Simulation summary

amorphous gallium zinc oxide with an atomic Ga:Zn ratio of 1:2, O atom (neighbours Ga at 1.85 Å (which has 4 O), Zn at 2.02 Å (4 O), Zn at 2.03 Å (4 O), Zn at 2.20 Å (4 O); 2.89 Å from the defect) at an O vacancy (charge 0; the missing O was bonded to 2 Ga and 1 Zn; nearest metals Ga at 1.5 Å, Ga at 1.6 Å, Zn at 2.0 Å, Zn at 2.7 Å and Zn at 3.6 Å) by DFT-r2SCAN (remark: not checked against measurements; a learned potential made the glass; with the core hole its sign may differ) → initial-state O 1s binding-energy shift (relative to its element's mean in the defect-free film) 0.19 eV, initial-state O 1s binding-energy shift (relative to the same atom without the defect) 0.28 eV
amorphous indium zinc oxide with an atomic In:Zn ratio of 1:1, O atom (bonded to 3 In and 1 Zn; 2.81 Å from the defect) at an O vacancy (charge 0; the missing O was bonded to 3 In and 1 Zn; nearest metals Zn at 1.8 Å, In at 2.0 Å, In at 2.5 Å, In at 2.7 Å and Zn at 2.8 Å) by LAK on r²SCAN geometries (remark: such values missed their lab check; a learned potential made the glass) → quadrupole coupling C_Q of ¹⁷O 2.95 MHz
free pair of neutral yttrium and iridium atoms, lowest state found, E(AB) − E(A) − E(B) by scalar-relativistic ωB97M-V (remark: not checked against measurements; lacks spin-orbit coupling, which matters here) → interaction energy (1.8 Å apart) -1.397 eV, interaction energy (2 Å apart) -3.909 eV
the gas-phase dissociative ionization e⁻ + AsH(SiH3) → AsH + SiH3⁺ + 2 e⁻ by ωB97M-V//ωB97X-D3(BJ) (remark: not checked against measurements) → thermochemical threshold energy at 0 K 10.59 eV
RuO(hfac)/Ru(0001), hfac: hexafluoroacetylacetonate by RPBE//rev-vdW-DF2 (remark: the same calculation in rev-vdW-DF2 missed its lab check) → formation energy (against Ru(s), H2O(g), CH4(g), HF(g) and H2(g)) 12.79 eV
α-cristobalite SiO2(101) with 4.9 single silanols per nm², etch step (*O)3HfF + HF(g) → (*O)2HfF2···*OH (HF adding across the Hf-O back bond; Hf in place of the reacting Si atom), 1.63 nm² cell by transition-state theory on r²SCAN+rVV10 (remark: this method missed its lab check on barriers; a lower path may exist) → log10 of the rate constant of crossing the barrier in s⁻¹ (from the adsorbed state, 25 °C) 6.3, log10 of the rate constant of crossing the barrier in s⁻¹ (from the adsorbed state, 250 °C) 9.2, log10 of the rate constant of crossing the barrier in s⁻¹ (from the adsorbed state, 600 °C) 10.8
InGaZnO4 in the amorphous state, O atom (bonded to 3 In and 1 Zn; to 2 In and 1 Zn without the defect; 3.21 Å from the defect) at interstitial H (charge -1; as a hydroxyl; nearest metals Zn at 2.3 Å, Zn at 2.5 Å, Zn at 2.6 Å, In at 2.7 Å and Ga at 3.3 Å) by DFT-r2SCAN (remark: such values missed their lab check; a learned potential made the glass; it may ionize in a larger cell; metals trap two of the electrons, and in HSE06 such forms are almost never as stable as charge +1) → quadrupole coupling C_Q of ¹⁷O 2.68 MHz, field-gradient asymmetry η 0.39
amorphous In-Ga-Zn-O (In:Ga:Zn = 3:2:1), O atom (bonded to 1 In and 2 Ga; to 2 In and 2 Ga without the defect; 3.69 Å from the defect) at an O vacancy (charge 0; the missing O was bonded to 2 In and 1 Ga; nearest metals In at 1.7 Å, In at 1.8 Å, Ga at 2.4 Å, In at 3.0 Å and Ga at 3.4 Å) by DFT-r2SCAN (remark: not checked against measurements; a learned potential made the glass; with the core hole its sign may differ) → initial-state O 1s binding-energy shift (relative to its element's mean in the defect-free film) 0.50 eV, initial-state O 1s binding-energy shift (relative to the same atom without the defect) -0.21 eV
amorphous In-Ga-Zn oxide (In:Ga:Zn = 1:1:2), In atom (with a share of the trapped electrons; neighbours O at 2.16, 2.19, 2.30, 2.56 and 2.57 Å; nearest metal Zn at 2.77 Å; 2.01 Å from the defect) at an O vacancy (charge 0; the missing O was bonded to 2 In and 2 Zn; nearest metals Zn at 1.7 Å, In at 2.0 Å, In at 2.1 Å, Zn at 2.4 Å and In at 3.2 Å) by r²SCAN ΔSCF (remark: not checked against measurements; a learned potential made the glass) → core-level In 3d binding-energy shift (relative to its element's mean in the defect-free film) -0.14 eV
β-Ga2O3, Hg(Ga), minimum-energy configuration at every charge state by DD-r²SCAN (remark: the supercell may bias an open shell's anisotropy; not checked against measurements) → lowest principal value of the elastic dipole (positive if it expands the crystal) (charge 0) 10.8 eV, middle principal value of the elastic dipole (positive if it expands the crystal) (charge 0) 12.2 eV, highest principal value of the elastic dipole (positive if it expands the crystal) (charge 0) 18.8 eV
ZrO2 (polar orthorhombic Pca2₁) doped with Ga on 6.25% of the cation sublattice and charge-balanced by vacancies on 1.56% of O sites, σ = 0, single SQS configuration, Zr30Ga2O63 by DFT-PBEsol (remark: not checked against measurements) → mean optical permittivity 5.44
β-N4Si3, V(N)–Si(N) center, at N sites with 3 Si neighbors (average 1.73 Å) and 3 Si neighbors (average 1.74 Å), spin moment 0 μB in the 0 charge state and 1 μB in the -1 charge state, with the -1 charge state in a metastable structure by HISS (remark: one charge is never the lowest (negative U); such barriers missed their lab check, and real ones can be far lower) → classical capture barrier from the configuration-coordinate curves (electron capture at charge 0) 0.89 eV, Marcus capture barrier (electron capture at charge 0) 0.70 eV